Calculated properties

Nb2Si2V (101) surface (P4/mbm), film 12.4 angstroms in thickness by r²SCAN -> density of states within about 0.2 eV of the Fermi energy 0.625 states/eV per atom